Calculated properties

single Au adatom on H/Ru(0001) (θ_H = 1 ML in fcc hollows), unreacted with the surface | r2SCAN+rVV10 (remark: this method missed its lab check; rests on an intact structure that is metastable against reacting with the surface) | Eb = E_slab + E_atom − E_slab+atom 2.22 eV
gas-phase dissociation TiCl(NMe2)2 → Ti(NMe2)2 + Cl | B2GP-PLYP-D3(BJ)//ωB97X-D3(BJ) (remark: not checked against measurements) | bond dissociation energy (BDE) at 0 K 5.17 eV
antiparallel WS2-on-MoS2 heterobilayer with AbA CbC stacking, sites lettered from the bottom, anions in capitals, strained to a common lattice, doped by two symmetric gates, carriers at 300 K, atoms held fixed | rev-vdW-DF2 with spin-orbit coupling (remark: not checked against measurements) | share of the conduction electrons in layer 1 from the bottom at n2D = 0.3×10¹³ cm⁻² 0.94 | share of the conduction electrons in layer 2 from the bottom at n2D = 0.3×10¹³ cm⁻² 0.06 | share of the conduction electrons in layer 1 from the bottom at n2D = 1×10¹³ cm⁻² 0.87 | share of the conduction electrons in layer 2 from the bottom at n2D = 1×10¹³ cm⁻² 0.13 | share of the conduction electrons in layer 1 from the bottom at n2D = 3×10¹³ cm⁻² 0.72 | share of the conduction electrons in layer 2 from the bottom at n2D = 3×10¹³ cm⁻² 0.28
gaseous MoBr(CO)3, name: bromotricarbonylmolybdenum | binary-encounter-Bethe (BEB) theory on Hartree-Fock orbitals with an ωB97M-V threshold (remark: not checked against measurements; Hartree-Fock's electronic state may differ from DFT's) | 70 eV total electron ionisation (EI) cross-section 15.6 Å² | 100 eV total electron ionisation (EI) cross-section 15.6 Å² | 200 eV total electron ionisation (EI) cross-section 12.8 Å² | 500 eV total electron ionisation (EI) cross-section 7.78 Å² | 1000 eV total electron ionisation (EI) cross-section 4.78 Å²
Mo(110)-(2×1) with 0.5 ML of O in threefold hollow sites, C atom (in C4H9S; bonded to 2 H and 2 C; one of 2 alike) of reacted BuSH (split into C4H9S (on Mo) and H (on Mo)), coverage 0.89 per nm² | r2SCAN ΔSCF on r2SCAN+rVV10 geometries (remark: not checked against measurements; other products may be lower) | initial-state part of the C 1s shift (relative to C bonded to 2 H and 2 C in gaseous BuSH, 1.52 and 1.53 Å from its heavy neighbours, after adding the adsorbate-free surface's work function) 0.60 eV
InGaZnO4 (amorphous, low density, 5.24 g/cm³), Ga atom (neighbours O at 1.87, 1.90, 1.92, 1.93 and 1.98 Å; nearest metal Ga at 2.70 Å; 4.94 Å from the defect) at an O vacancy (charge +1; the missing O was bonded to 1 In, 1 Ga and 1 Zn; nearest metals In at 2.3 Å, Zn at 2.6 Å, Zn at 2.8 Å, Ga at 2.9 Å and In at 3.1 Å) | r2SCAN (remark: not checked against measurements; a learned potential made the glass; it may ionize in a larger cell; this method's Ga and In couplings were 30 to 70% too small in two measured radicals; the isotropic part lacks core polarization; this form is never the stable one in HSE06) | isotropic hyperfine coupling a_iso of gallium-69 94.1 MHz | gallium-69 principal hyperfine value of least magnitude 91.3 MHz | ⁶⁹Ga HFC tensor principal value of intermediate magnitude 91.6 MHz | largest-magnitude principal value of the ⁶⁹Ga hyperfine tensor 99.4 MHz
gas-phase reaction ZrCp2(OH)2 → ZrCp2(OH) + OH | PBE0-D3(BJ) | interatomic distance from zirconium to the oxygen atom of the leaving ligand in the reactant 1.990 Å | total WMBO to the leaving ligand 0.91 | relaxed bond stiffness (inverse compliance) of the bond being cleaved 260 N/m | net charge on the dissociating ligand in the undissociated reactant from Bader analysis -0.67 e | De (frozen fragment geometries) 482 kJ/mol
clean (111) surface of copper, C atom (bonded to 3 H and S) of intact adsorbed MeSH, coverage 1.14 per nm² | PBEsol ΔSCF on r2SCAN+rVV10 geometries (remark: not checked against measurements) | core-level C 1s binding-energy shift (relative to C bonded to 3 H and S in gaseous MeSH, after adding the adsorbate-free surface's work function) -1.42 eV
bare platinum(111), reaction Mo(NtBu)2(NMe2)2 → C12H29MoN4* + H* (by C-H scission; Mo(NtBu)2(NMe2)2 = bis(tert-butylimido)bis(dimethylamido)molybdenum), 1.07 nm² cell | RPBE//r2SCAN+rVV10 (remark: not checked against measurements; its electronic state is in doubt) | reaction energy with the products still adsorbed, referenced to the separated reactants 0.68 eV
amorphous In-Zn oxide (In:Zn = 1:2), O atom (bonded to 4 In; 3.11 Å from the defect) at interstitial H (charge -1; as a hydroxyl; nearest metals In at 2.6 Å, Zn at 2.7 Å, In at 2.8 Å, Zn at 2.8 Å and Zn at 2.9 Å) | r2SCAN (remark: not checked against measurements; a learned potential made the glass; metals trap two of the electrons, and in HSE06 such forms are almost never as stable as charge +1; includes a lasting rearrangement of the glass; without the cell's charged background, about 0.2 eV higher per unit of positive charge; with the core hole its sign may differ) | initial-state ΔBE(O 1s) vs. the O mean in the defect-free film 0.49 eV | O 1s binding energy shift without final-state effects, relative to the same atom in the absence of the defect 0.06 eV
rutile germanium(IV) oxide, Cl interstitial (Cl_i), in the lowest form on its migration path | HSE06 (remark: a rival form or path lies close; not checked against measurements) | relaxation volume for q = +1, EF at the VBM 22.6 Å^3 | charge-state +1 relaxation volume, Fermi level pinned to the conduction band edge 31.0 Å^3
reaction RuCl(CO)3(g) → Ru(CO)3(g) + Cl(g) | PBE0-D3(BJ)//ωB97X-D3(BJ) (remark: not checked against measurements) | bond dissociation energy (BDE) at 0 K 3.51 eV
Mg in place of one Co atom 3.0 Å below the Co/Si-terminated CoSi(100) surface | RPBE on rescaled rev-vdW-DF2 geometries (remark: the same calculation in rev-vdW-DF2 missed its lab check on pure metals) | impurity segregation energy, E(this site) − E(same site type 4.3 Å deep) -0.39 eV
borophosphosilicate glass (Si28B6P4O75, B:P:Si = 3:2:14), reaction B-O + H2O → B-OH + H-O of one molecule with one B-O bond, at one 1.36 Å bond picked for a low transition state, with the attacked B bonded to 3 O, and the leaving O to 1 B and 1 Si at an angle of 160° to the bond | r2SCAN on r2SCAN+rVV10 geometries (remark: not checked against measurements; the glass is a bond-switching model) | energy of the pre-reaction complex relative to the gas-phase molecule and the bare glass -0.36 eV
fifth intermediate in the aqueous cleavage of the Si-N bond of Si(NH2)2F-NHSiH3 (a cluster model of silicon nitride) by NH3, 3 further explicit waters, etchant at 1 mol/L, associative path; at this point: adduct | ωB97M-V/SMD//B3LYP-D4 | Si–N(leaving group) Wiberg bond index 0.40 | IAO charge on the central Si atom 1.75 e | IAO partial charge of the leaving nitrogen atom -0.92 e | WBI(Si–O, new bond) 0.59
the gas-phase reaction [GaCl2(OiPr)]2 → 2 GaCl2(OiPr) | a collision-limit estimate on CCSD(T)//PBE0-D3(BJ) (remark: not checked against measurements) | log10(k∞,max/s⁻¹) at 200 °C -5.6 | log10(k∞,max/s⁻¹) at 300 °C -0.9 | log10(k∞,max/s⁻¹) at 400 °C 2.4